amorphous InGaO_x (In/Ga = 1/2), O atom (bonded to 1 In and 1 Ga; 3.13 Å from the defect) at an O vacancy with one H 3.4 Å away (charge +1; as H on metal; the missing O was bonded to 1 In and 3 Ga; the metals nearest to the vacant site are Ga at 1.8 Å, Ga at 2.0 Å, Ga at 2.2 Å, In at 2.7 Å and Ga at 3.3 Å) | r2SCAN (remark: not checked against measurements; a learned potential made the glass; without the cell's charged background, about 0.2 eV higher per unit of positive charge; with the core hole its sign may differ) | initial-state O 1s binding-energy shift (relative to its element's mean in the defect-free film): -0.58 eV | initial-state O 1s binding-energy shift (relative to the same atom without the defect): -0.10 eV
In-Ga-Zn oxide (amorphous, 1:3:2 metal atomic ratio), O atom (bonded to 1 Ga and 2 Zn; to 1 Ga and 3 Zn without the defect; 3.72 Å from the defect) at interstitial H (charge -1; as H on metal; nearest metals Ga at 1.6 Å, Zn at 2.3 Å, Zn at 2.4 Å, Ga at 2.7 Å and Zn at 3.1 Å) | r2SCAN (remark: not checked against measurements; a learned potential made the glass; usually not the lowest form at this charge; without the cell's charged background, about 0.2 eV higher per unit of positive charge; with the core hole its sign may differ) | initial-state O 1s binding-energy shift (relative to its element's mean in the defect-free film): -0.56 eV | initial-state O 1s binding-energy shift (relative to the same atom without the defect): -0.13 eV
amorphous GaZnO_x (Ga/Zn = 1/1), O atom (neighbours Ga at 1.79 Å (which has 4 O), Zn at 1.96 Å (4 O), Zn at 1.99 Å (4 O)), quenched sample no. 4, free of defects | r2SCAN (remark: not checked against measurements; a learned potential made the glass) | initial-state O 1s binding-energy shift (relative to its element's mean in the defect-free film): -0.53 eV
In-Ga-Zn oxide (amorphous, 2:1:3 metal atomic ratio), O atom (bonded to 2 In and 2 Zn; 3.29 Å from the defect) at interstitial H (charge +1; as a hydroxyl; nearest metals Zn at 2.3 Å, Zn at 2.5 Å, Zn at 2.5 Å, Zn at 2.6 Å and Ga at 2.8 Å) | r2SCAN (remark: not checked against measurements; a learned potential made the glass; without the cell's charged background, about 0.2 eV higher per unit of positive charge; with the core hole its sign may differ) | initial-state O 1s binding-energy shift (relative to its element's mean in the defect-free film): 0.06 eV | initial-state O 1s binding-energy shift (relative to the same atom without the defect): 0.18 eV
In-Ga-Zn oxide (amorphous, 3:1:1 metal atomic ratio), O atom (bonded to 2 In and 2 Zn; to 2 In and 1 Zn without the defect; 2.61 Å from the defect) at an O vacancy (charge 0; the missing O was bonded to 2 In and 2 Zn; nearest metals Zn at 1.5 Å, In at 1.9 Å, In at 2.3 Å, Zn at 2.3 Å and Zn at 3.5 Å) | r2SCAN (remark: not checked against measurements; a learned potential made the glass; it may ionize in a larger cell; with the core hole its sign may differ) | initial-state O 1s binding-energy shift (relative to its element's mean in the defect-free film): 0.09 eV | initial-state O 1s binding-energy shift (relative to the same atom without the defect): 0.27 eV
amorphous InGaZnO4 of low density (5.53 g/cm³), O atom (bonded to 1 Ga and 3 Zn; to 1 Ga and 2 Zn without the defect; 3.42 Å from the defect) at an O vacancy holding one H (charge -1; as H on metal; the missing O was bonded to 1 Ga and 2 Zn; nearest metals Zn at 1.2 Å, Zn at 1.8 Å, Ga at 1.9 Å, Zn at 3.3 Å and Ga at 3.8 Å) | r2SCAN (remark: not checked against measurements; a learned potential made the glass; it may ionize in a larger cell; metals trap two of the electrons, and in HSE06 such forms are almost never as stable as charge +1; without the cell's charged background, about 0.2 eV higher per unit of positive charge; with the core hole its sign may differ) | initial-state O 1s binding-energy shift (relative to its element's mean in the defect-free film): -0.44 eV | initial-state O 1s binding-energy shift (relative to the same atom without the defect): 0.16 eV
amorphous InGaO_x (In/Ga = 1/1), O atom (bonded to 2 In and 1 Ga; 3.08 Å from the defect) at interstitial H (charge +1; as a hydroxyl; nearest metals Ga at 2.4 Å, In at 2.6 Å, In at 2.6 Å, In at 2.7 Å and In at 2.9 Å) | r2SCAN (remark: not checked against measurements; a learned potential made the glass; without the cell's charged background, about 0.2 eV higher per unit of positive charge; with the core hole its sign may differ) | initial-state O 1s binding-energy shift (relative to its element's mean in the defect-free film): -0.11 eV | initial-state O 1s binding-energy shift (relative to the same atom without the defect): 0.07 eV
amorphous GaZnO_x (Ga/Zn = 5/1), O atom (neighbours Ga at 1.88 Å (which has 4 O), Ga at 1.90 Å (5 O), Ga at 1.91 Å (4 O); 2.16 Å from the defect) at an O vacancy (charge +2; the missing O was bonded to 2 Ga and 1 Zn; nearest metals Ga at 2.1 Å, Ga at 2.5 Å, Zn at 2.6 Å, Ga at 2.9 Å and Ga at 3.3 Å) | r2SCAN (remark: not checked against measurements; a learned potential made the glass; includes a lasting rearrangement of the glass; without the cell's charged background, about 0.2 eV higher per unit of positive charge; with the core hole its sign may differ) | initial-state O 1s binding-energy shift (relative to its element's mean in the defect-free film): 0.88 eV | initial-state O 1s binding-energy shift (relative to the same atom without the defect): 0.98 eV